First-principles data

With r2SCAN+rVV10, we obtain for a free-standing (100) film of 6 cation layers cut from antipolar orthorhombic (Pbca) Hf0.5Zr0.5O2 (indexed on a 10.0 × 5.2 × 5.1 Å cell, Hf and Zr in alternate planes, at +3% biaxial strain, bare) (remark: not checked against measurements; it may have no barrier to the lower form; only metastable) a surface stress along the cell's 5.21 Å edge (positive if tensile) of -2.83 N/m, a surface stress perpendicular to the cell's 5.21 Å edge (positive if tensile) of -0.47 N/m and a magnitude of the shear surface stress along the cell's 5.21 Å edge of 0.00 N/m.